Within one-shot HSE06 on r²SCAN+rVV10 orbitals and geometries, a free-standing (211) film of 5 cation layers cut from antipolar orthorhombic (Pbca) HfO2 (indexed on a 10.0 × 5.2 × 5.0 Å cell, at -1.5% biaxial strain, bare) (remark: not checked against measurements; the k-mesh can miss a band edge) is found to have an electron affinity from the bulk CBM, averaged over both surfaces of 2.38 eV.

Within r²SCAN+rVV10, a slab model of the orthorhombic Pca21 ZrO₂ (010) surface (free-standing, 6 cation layers) (2 by 1 cell, nothing adsorbed on either side, c is the polar direction) (remark: not checked against measurements; the k-mesh can miss a band edge) is found to have an electron affinity from the bulk CBM, averaged over both surfaces of 3.90 eV.

a free-standing (001) film of 6 cation layers cut from polar orthorhombic (Pca21) Hf0.5Zr0.5O2 (polar axis c, Hf and Zr in alternate planes, with 2 NH3 taken up on each face per 26 Å² cell, faces named by its polarization as cut) was studied in r²SCAN+rVV10 (remark: not checked against measurements; the lowest empty level may be a vacuum state; the film left that phase as it relaxed, and what it became depends on the search; sensitive to the arrangement of H; the k-mesh can miss a band edge), where its E_vac − E_CBM at the positive polar face equals 0.44 eV, its electron affinity of the negative polar surface equals 1.61 eV and its calculated bandgap (counting any surface states) equals 3.35 eV.